Calculated properties

Crystal  Space group  Case  Functional  Remark  Result
gas-phase abstraction reaction of H atoms with MoOCl3 to give MoOCl2 and HCl  -  -  ωB97X-D3(BJ)  -  S(products) − S(reactants) at 298 K and 1 bar 34.2 J/(mol K); ZPE contribution to the enthalpy of reaction 13.6 kJ mol⁻¹
Ru1 Ti1  Pm-3m  Co diffusing by the vacancy mechanism, on Ru's site, paired with a vacancy of Ru  PBEsol on r²SCAN geometries  -  Co magnetic moment in the lowest-energy configuration 0.0 μB
Br⁻ formation from gas-phase SeBr by electron attachment with loss of atomic Se  -  -  r²SCAN-D4//ωB97X-D3(BJ)  not checked against measurements  thermochemical threshold at 0 K -0.83 eV
gas-phase dissociative ionization e⁻ + HfCpCl → HfCl⁺ + Cp + 2 e⁻  -  -  PBE0-D3(BJ)//ωB97X-D3(BJ)  not checked against measurements; a ground state's spin is unsure  thermochemical threshold at 0 K 11.62 eV
adsorbed BI on Mo(321)  -  -  rev-vdW-DF2  this method missed its lab check; some starts fell apart, so it may be short-lived  formation energy relative to BH3(g), HI(g) and H2(g) -2.50 eV
copper  Fm-3m  in tension along [110], other stresses relaxed  r2SCAN  -  separation of the neighboring copper atoms pulled apart most under tensile loading to 0% strain 2.527 angstrom; separation of the neighboring copper atoms pulled apart most under tensile loading to 1% strain 2.552 angstrom; separation of the neighboring copper atoms pulled apart most under tensile loading to 2.5% strain 2.590 angstrom; separation of the neighboring copper atoms pulled apart most under tensile loading to 5% strain 2.653 angstrom; separation of the neighboring copper atoms pulled apart most under tensile loading to 6.2% strain 2.685 angstrom; separation of the neighboring copper atoms pulled apart most under tensile loading to 7.5% strain 2.716 angstrom
Co_4/ML-MoSe2 (ML = monolayer)  -  lowest flat-lying form  r²SCAN+rVV10  -  shortest Co-Co internuclear distance in the cluster 2.26 angstrom; closest contact with a surface Se atom 2.31 angstrom; net Bader charge of the cluster 0.64 e; Hirshfeld-partitioned net spin moment on the supported cluster 8.1 μB; adhesion energy from a single-point free-cluster reference at the supported geometry (positive if bound) 2.69 eV
surface decomposition of SiBr3I* to SiBr3* + I* on the Si termination of TaSi2(10-12)  -  -  harmonic transition-state theory on optB88-vdW//rev-vdW-DF2  the same calculation in rev-vdW-DF2 missed its lab check on barriers  log10(kf/s⁻¹) at 200 °C 10.9; log10(kf/s⁻¹) at 300 °C 11.2; log10(kf/s⁻¹) at 400 °C 11.4; reactive sticking coefficient at 300 °C (log10) -0.8
bond-breaking step that turns adsorbed Rh(CH2CHCH2) into adsorbed Rh(CH2CHCH) plus hydrogen adatom on Al/Rh-terminated RhAl(110)  -  -  harmonic transition-state theory on r²SCAN+rVV10//rev-vdW-DF2  the same calculation in rev-vdW-DF2 missed its lab check on barriers  log10(kf/s⁻¹) at 200 °C 6.8; log10(kf/s⁻¹) at 300 °C 7.8; log10(kf/s⁻¹) at 400 °C 8.5; log₁₀(k_−1/s⁻¹), reverse step, per site with θ = 1 for each reacting adsorbate, T = 300 °C 7.9
gas-phase reaction CH3C(NH)NH2 → CH3CN + NH3  -  -  r²SCAN+rVV10//PBE0-D3(BJ)  the same calculation in ωB97M-V missed its lab check on main-group barriers  ΔH‡_298 (single step) 258.2 kJ mol⁻¹
e + SeOF3 → F + SeOF2+ + 2e (dissociative ionization, gas phase)  -  -  B2GP-PLYP-D3(BJ)//ωB97X-D3(BJ)  not checked against measurements  thermochemical threshold at 0 K 12.71 eV
silicon  -  H interstitial next to the N interstitial, charge 0, atom: Si with 1 N at 1.71 Å and 3 Si at 2.32 to 2.34 Å, 1.7 Å from the defect  PBEsol ΔSCF on r²SCAN geometries  such values missed their lab check; one k-point can split like atoms by about 0.3 eV; the frozen core may make Si's shifts 10 to 20% too large  change in silicon 2p binding energy from its perfect-crystal value 0.13 eV
Mo_6 cluster on the clean Ta-terminated θ-TaN(0001) surface  -  lowest heaped or upright form  PBEsol  -  shortest Mo-Mo internuclear distance in the cluster 2.31 angstrom; closest contact with a surface Ta atom 2.55 angstrom; net Bader charge of the cluster -1.32 e; Hirshfeld-partitioned net spin moment on the supported cluster 0.0 μB; adhesion energy from a single-point free-cluster reference at the supported geometry (positive if bound) 20.89 eV
H3O⁺-assisted hydrolytic cleavage of the Ge–O linkage of Ge(OH)3-OSiH3 (a molecular model of SiGe oxide) in water  -  3 further explicit waters, etchant at 1 mol/L, an alternative to the lowest path found, associative path  LC-ωPBE-D3(BJ)/SMD//B3LYP-D4  this method missed its lab check; probably too high, as the hydronium must stay beside the bond  Gibbs free energy barrier at 25 °C (largest rise from the reactants or any preceding minimum) 71.1 kJ mol⁻¹
polar orthorhombic (Pca21) HfO2 with Sc on 6.25% of the cation sites and F on 3.12% of the anion sites  -  stress-free, one quasi-random Hf30Sc2O62F2 cell, single domain, axis 1 the long one and 3 along the polarization as counted from fluorite  r2SCAN  not checked against measurements  d33 -1.4 pm/V; d31 -3.7 pm/V; d32 -1.8 pm/V; d15 -3.4 pm/V; d24 6.0 pm/V; effective d33,f of a film clamped by its substrate, along c -2.94 pm/V
low-density a-InGaZnO4 (ρ = 4.75 g/cm³)  -  O atom (bonded to 1 In and 2 Ga; 2.74 Å from the defect) at interstitial H (charge -1; as a hydroxyl; nearest metals Zn at 2.5 Å, In at 2.6 Å, Zn at 2.6 Å, In at 3.0 Å and Zn at 3.0 Å)  HSE06 on r²SCAN geometries  such values missed their lab check; a learned potential made the glass; it may ionize in a larger cell; metals trap two of the electrons, and in HSE06 such forms are almost never as stable as charge +1  ¹⁷O QCC (C_Q) 4.98 MHz
alpha-alumina  R-3c  O-site N next to O-site N, charge +1, spin 1/2, about C1 symmetry, nucleus: O with 4 Al at 1.85 to 2.00 Å, 2.68 Å from the atom with the most spin  HSE06  -  p-orbital spin population in the atom's PAW sphere 0.019 electrons
AlN in the wurtzite structure  -  (0001) film at -1% biaxial strain  r²SCAN+rVV10  -  cell volume divided by the number of cation sites 20.44 Å^3; c/a 1.627; average internal cell parameter u, in units of c 0.3790; mean of the two in-plane normal stresses (positive in tension) -5.1 GPa
electron-impact ion-pair formation from gas-phase TiCl3(NH3) giving TiCl2(NH3)⁺ and Cl⁻  -  -  B2GP-PLYP-D3(BJ)//ωB97X-D3(BJ)  not checked against measurements  thermochemical threshold at 0 K 7.76 eV
gaseous RuF2Cl  -  name: chlorodifluororuthenium  PBE0-D3(BJ)//ωB97X-D3(BJ)  not checked against measurements  vertical ionization energy 10.32 eV; electron affinity at the fixed neutral geometry 2.59 eV; EA_adiab 2.95 eV; VDE (anion) 3.88 eV
gas-phase fragmentation [Mn(CO)4]⁺ → [Mn(CO)3]⁺ + CO  -  -  ωB97M-V//ωB97X-D3(BJ)  not checked against measurements; far from the other functionals; a ground state's spin is unsure  ΔE of dissociation at 0 K 0.81 eV
tetragonal (P42/nmc) ZrO2 with uncompensated vacancies on 1.56% of the O sites  -  stress-free, Zr32O63 cell  r²SCAN+rVV10  this method missed its lab check  average low-frequency dielectric constant at constant strain 48.5; smallest eigenvalue of the static εr tensor at zero strain change 18.4; intermediate principal value of the clamped static dielectric tensor 62.3; maximum principal value of the clamped static dielectric tensor (constant strain) 64.8
gas-phase reaction InH2Cl → InH + HCl  -  -  CCSD(T)//PBE0-D3(BJ)  not checked against measurements  ΔH^‡(298 K), single step 180.7 kJ mol⁻¹
initially bare monoclinic HfO2(-111), after adsorbing 3.1 HBr per nm²  -  1.31 nm² cell  r²SCAN+rVV10  a rebuilt layer, which a real surface needn't reach; from a provisional projection  mean ICOHP of the intact Hf–O back bonds before modification, for surface Hf bonded to 1 Br of the added atoms -4.57 eV; mean ICOHP per intact Hf–O back bond in the modified surface, surface Hf carrying 1 added Br -4.49 eV
a-SiO2 on a-InGaZnO4 (model 2)  -  O vacancy with added 2 F (charge 0; 1.5 Å into the amorphous InGaZnO4 from the interface; nearest its centre are F at 1.0 Å, Zn at 1.5 Å and F at 1.7 Å) in a stack  PBEsol on HSE06 geometries  atoms' shifts narrowly missed their lab check; one small model of the interface; includes a wider rearrangement of the stack  defect-induced initial-state O 1s core-level shift for one atom 4.6 Å from the defect center -0.09 eV
gaseous ZnFBr  -  name: bromofluorozinc  binary-encounter-Bethe (BEB) theory on Hartree-Fock orbitals with an ωB97M-V threshold  not checked against measurements  total electron-impact ionization cross section Q_ion(12 eV) 0.193 Å²; total electron-impact ionization cross section Q_ion(15 eV) 1.08 Å²; total electron-impact ionization cross section Q_ion(20 eV) 2.70 Å²; total electron-impact ionization cross section Q_ion(30 eV) 4.88 Å²; total electron-impact ionization cross section Q_ion(50 eV) 6.76 Å²; total electron-impact ionization cross section Q_ion(70 eV) 7.25 Å²
(Ca, V) co-doped layered hexagonal AlN with 4.17% Ca and 2.08% V on the cation sites, layers held flat  -  stress-free, one quasi-random Al45Ca2VN48 cell  r²SCAN+rVV10  -  average Bader charge of Al 2.52 e; average Bader charge of Ca 1.38 e; average Bader charge of V 2.03 e; average Bader charge of N -2.46 e
amorphous In-Zn-O with In:Zn = 5:1  -  O atom (bonded to 3 In; 2.66 Å from the defect) at interstitial H (charge +1; as a hydroxyl; nearest metals Zn at 2.6 Å, In at 2.7 Å, Zn at 2.8 Å, In at 2.9 Å and In at 3.2 Å)  r2SCAN  such values missed their lab check; a learned potential made the glass  ¹⁷O QCC (C_Q) 3.40 MHz; electric field gradient asymmetry parameter 0.22
clean (111) surface of rhodium  -  intact adsorbed BH3, coverage 1.01 per nm²  r²SCAN on r²SCAN+rVV10 geometries  -  work function after adsorption 4.97 eV
AlF2I* → AlFI* + F* step on the Al-terminated γ-TiAl(110) slab  -  -  rev-vdW-DF2  -  aluminum-fluorine distance in the activated complex (bond being broken) 3.25 angstrom; absolute value of the transition-state imaginary frequency, frozen slab 116 cm⁻¹; net adsorbate charge at the transition state from Bader analysis -1.68 e; ZPE correction to Ea,fwd -0.02 eV
the gas-phase protolysis TaBr5 + HCOOH → Ta(HCOO)Br4 + HBr  -  -  transition-state theory with Eckart tunneling on ωB97M-V//ωB97X-D3(BJ)  this method missed its lab check on rates; overstated, as the saddle lies below the reactants; another path may be far faster  log10 per-collision reaction probability (HPL, 100 °C) -3.6; log10 per-collision reaction probability (HPL, 200 °C) -3.9; log10 per-collision reaction probability (HPL, 300 °C) -4.0; log10 per-collision reaction probability (HPL, 400 °C) -4.0
AlH2(Me-amd)* on Al–Ir-terminated IrAl(110)  -  Me-amd: N,N'-dimethylacetamidinate  r²SCAN+rVV10//rev-vdW-DF2  the same calculation in rev-vdW-DF2 missed its lab check; a bond is so stretched that an adsorbate may be little more than its pieces  energy of adsorption (negative = exothermic) -4.53 eV; E_f (vs. Al(s), CH4(g), NH3(g), H2(g)) 0.23 eV